Computed values

Task: estimate the harmonic transition-state theory on rev-vdW-DF2 result for HN(CH3)2* → N(CH3)2* + H* on the Ni/Si-terminated NiSi(010) surface (lattice parameters b < a < c) (remark: this method missed its lab check on barriers).
Answer: 200 °C forward rate constant, log10(k/s⁻¹) 8.4, 300 °C forward rate constant, log10(k/s⁻¹) 9.2, 400 °C forward rate constant, log10(k/s⁻¹) 9.8, log10(k_rev/s⁻¹) at 300 °C, per site at unit coverages 6.5 and common logarithm of the reaction probability per molecule striking the surface from the gas at 300 °C 0.0

Q: What does PBEsol with a finer k-mesh on r²SCAN+rVV10 geometries give for a shorted capacitor of monoclinic (P21/c) HfO2 (001) between O-ended IrO2(100) electrodes (8 cation planes thick, clamped to the polar phase's lattice, twofold axis a along the polar phase's long axis, rutile IrO2 strained to fit the film, abrupt single-domain model) (remark: not checked against measurements; the electrode is strained by up to 5.1%; an electrode reconstructed; the reference film became distorted at an interface)?
A: The energy difference ΔE with respect to the equivalent polar-film capacitor is -9 meV per formula unit.

Task: estimate the ωB97M-V/C-PCM//B3LYP-D4 result for Ge–O bond cleavage in Ge(OH)3-OGe(OH)3 (a cluster model of GeO2) by HF2⁻ in aqueous solution (4 further explicit waters, etchant at 1 mol/L, associative path) (remark: this method missed its lab check; in ωB97M-V/SMD it lies below a neighboring minimum, so is no barrier from that side).
Answer: Gibbs free energy of the second transition state (H transfer) relative to the separated reactants at 25 °C -5.9 kJ/mol

Q: What does rev-vdW-DF2 give for atomic Cl adsorbed on Si-terminated CoSi2(111) precovered with 1.8 PF3 per nm² (1.12 nm² cell)?
A: The net Bader charge of the adsorbate is -0.71 e, the work function change upon adsorption, ΔΦ is 0.17 eV and the highest harmonic wavenumber of the adsorbate is 311 cm^-1.

Q: What does ωB97M-V//ωB97X-D3(BJ) give for the gas-phase reaction SiCl2(NH2)2 + NH3 → SiCl(NH2)3 + HCl?
A: The reaction enthalpy ΔHr (298 K) is 32.1 kJ/mol, the Gibbs free energy of reaction at 100 °C and 1 bar is 33.4 kJ/mol, the Gibbs free energy of reaction at 200 °C and 1 bar is 33.4 kJ/mol, the Gibbs free energy of reaction at 300 °C and 1 bar is 33.3 kJ/mol and the Gibbs free energy of reaction at 400 °C and 1 bar is 33.0 kJ/mol.

Q: What does r²SCAN on HSE06 geometries give for Y substituting for La complexed with a native O interstitial in hexagonal La2O3 (charge -1, spin 1/2, about Cs symmetry) (remark: this charge is never the stable one)?
A: The total lanthanum spin population is -0.01 electrons, the total oxygen spin population is 1.01 electrons and the total yttrium spin population is 0.00 electrons.

Task: estimate the r²SCAN+rVV10 result for a surface O atom (bonded to Ga and 2 In; 3.2 Å below the adsorbate-free surface's top heavy atom) beside the adsorbed product of the step O-H* + O-ZnEt* → (O)2Zn* + C2H6 (earlier: ZnEt2 binds at O-H and loses Et as C2H6) on OH-terminated amorphous InGaZnO4 (6.9 OH nm⁻²) (coverage 0.86 per nm²) (remark: one small patch, and a learned potential made the glass; the surface is metastable, as it has a lower form; the product may have lower forms).
Answer: interatomic distance between bonded O and Ga atoms 1.87 angstrom, length of the shortest oxygen–indium bond 2.16 angstrom and max. O-In bond distance 2.36 angstrom

Task: estimate the r²SCAN on HSE06 geometries result for Y substituting for Hf in ordered Hf0.5Zr0.5O2 (space group Pc) (polar orthorhombic phase, Hf and Zr in alternate (001) planes, charge +1, spin 1, about C1 symmetry, nucleus: O with 2 Hf at 2.06 to 2.12 Å and 1 Zr at 2.19 Å, 2.72 Å from the atom with the most spin) (remark: a lower, rearranged state exists; the defect's images may have set the spin's place).
Answer: ¹⁷O quadrupole coupling constant 0.85 MHz and site spin magnetisation (Voronoi-cell integration) 0.054 electrons